First-principles data

compound  system  theory  remark  molecular adsorption energy, E(surface + molecule) − E(surface) − E(molecule) [eV]
amorphous SiO2 surface with an OH density of 4.1 nm⁻²  tris(cyclopentadienyl)lanthanum adsorbed on a full inhibitor layer of (dimethylamino)trimethylsilane (bound by SiMe3(NMe2) + H* → SiC3H9* + C2H7N; 2.8 per nm²), less one molecule per cell,, surface cell area 1.45 nm²  ωB97M-V//r2SCAN+rVV10  not checked against measurements; one patch of a glass that a learned potential made; the slab has a lower form  -1.20